DFT results

[RPBE//rev-vdW-DF2] the reaction CH2CHCH2O* + O* → CH2CHCHO* + OH* on Ru(0001) (remark: not checked against measurements): ΔE_r (each adsorbed species calculated separately) = 0.30 eV
[harmonic transition-state theory on RPBE//rev-vdW-DF2] the reaction NHN* → N2* + H* on Mo(111): log10 of the rate constant of the forward reaction in s⁻¹ at 200 °C = 8.3, log10 of the rate constant of the forward reaction in s⁻¹ at 300 °C = 9.2, log10 of the rate constant of the forward reaction in s⁻¹ at 400 °C = 9.8, log10 k_b (s⁻¹ per site, unit coverages) at 300 °C = 2.8
[r2SCAN+rVV10//rev-vdW-DF2] SiF2 adsorbed on Si-terminated C54-TiSi2(111) (remark: the same calculation in rev-vdW-DF2 missed its lab check): adsorption energy (negative values indicate binding) = -2.00 eV, formation energy referenced to gas-phase HF, SiH4 and H2 = -2.86 eV
[RPBE//r2SCAN+rVV10] OH/H2O-terminated AlN(0001) (3:1 ratio, one ligand on every top Al), etch step *Al + *OH + HF(g) → *Al-F + H2O(g) (HF turning OH into H2O), 1.00 nm² cell (remark: not checked against measurements; the polar slab has an unscreened field; the surface is metastable, as it has a lower form): E_TS relative to the separated reactants = 0.27 eV, activation energy of the reverse reaction, measured from the adsorbed products = 0.28 eV
[DFT (PBEsol)] adsorbed Si atom on Hf-terminated Hf2Si(110) (CuAl2 type), top atoms shifted to the lowest form found in the cut's own cell (remark: the same calculation in r2SCAN missed its lab check on pure metals' adatoms; this form of the face wouldn't be stable in equilibrium; the path runs obliquely to this direction): migration energy along [1-1-1] = 1.07 eV, E_a of diffusion ∥ [1-1-1], formation energy included, stoichiometric crystal at 300 °C = 1.36 eV, E_m⊥, migration barrier perpendicular to the [1-1-1] direction = 1.07 eV, activation energy for diffusion perpendicular to [1-1-1] (formation + migration), stoichiometric crystal at 300 °C = 1.36 eV
[rev-vdW-DF2] Si-terminated PtSi(011) slab (axes b < a < c) carrying adsorbed OSiO (remark: this method missed its lab check): formation energy referenced to gas-phase H2O, SiH4 and H2 = -3.07 eV
[HSE06 on r2SCAN geometries] InGaZnO4 in the R3m structure with 25% Sb occupancy of the In positions (dopant density 3.1×10²¹ cm⁻³), crystal with Ga and Zn in separate layers, periodic array of neutral dopants, at the undoped r2SCAN lattice, no spin-orbit coupling (remark: not checked against measurements): host-core-aligned shift of the valence band maximum (VBM) with doping = -0.022 eV, VBM spectral weight = 99 %, Sb-projected weight of the valence-band edge = 0.1 %
[LAK on r2SCAN geometries] amorphous In-Ga oxide (In:Ga = 2:1), In atom (bonded to 6 O; 3.06 Å from the defect) at interstitial H (charge -1; as H on metal; nearest metals In at 1.9 Å, Ga at 2.4 Å, In at 2.6 Å, Ga at 2.9 Å and In at 3.0 Å) (remark: such values missed their lab check, which had only other elements; a learned potential made the glass; usually not the lowest form at this charge): QCC C_Q for In-115 = -349 MHz
[DFT (r2SCAN)] amorphous InGaZnO4 generated with a cooling rate of 270 K/ps, In atom (neighbours O at 2.09, 2.12, 2.14, 2.25, 2.31 and 2.40 Å; nearest metal Zn at 2.99 Å; 2.75 Å from the defect) at interstitial H (charge 0; as H on metal; nearest metals Zn at 1.7 Å, Zn at 1.9 Å, In at 2.7 Å, Ga at 2.9 Å and Ga at 3.1 Å) (remark: a learned potential made the glass; the structure isn't a minimum in HSE06; this form is never the stable one in HSE06): site-projected s spin magnetisation (PAW sphere) = -0.002 electrons, spin-up minus spin-down p occupancy of the atom's PAW sphere = -0.002 electrons, d-orbital spin population in the atom's PAW sphere = 0.000 electrons
[hybrid DFT (HSE06)] near-interface Si dangling bond (back bonds: 2 Si, 1 O) in an Al2O3/SiO2/Si(001) stack, 0.5 Å into the Si from interface 4, the lower (001) face of Si against SiO2 (remark: one site in one model; this method failed its lab check): energy of the +1/0 charge transition level above the valence-band maximum of silicon = 0.43 eV, separation of the Si conduction-band bottom from the +1/0 charge-state transition level, E_CBM − ε = 0.70 eV, trap energy E_T − E_V for the +1/0 transition, with respect to the a-Al2O3 valence band = 3.59 eV, depth of the (+1/0) defect level below the conduction band edge of amorphous Al2O3 = 1.85 eV, trap energy E_T − E_V for the +1/0 transition, with respect to the a-SiO2 valence band = 4.08 eV, depth of the (+1/0) defect level below the conduction band edge of amorphous SiO2 = 3.39 eV
[r2SCAN-D4/SMD//B3LYP-D4 with no outer waters] the aqueous equilibrium [TeO(HO2)2(OH)3]⁻ + H2O2 ⇌ [TeO(HO2)3(OH)2]⁻ + H2O, ligand, in any protonation state: peroxide (remark: not checked against measurements, and ωB97M-V/SMD's mean absolute error on binding constants is 8.1 log units): decimal logarithm of the equilibrium constant K at 25 °C = -1.2
[ωB97X-D3(BJ)] gaseous TaF5(PMe3)⁻, doublet, anion of: pentafluoro(trimethylphosphine)tantalum: zero point energy (ZPE) = 3.380 eV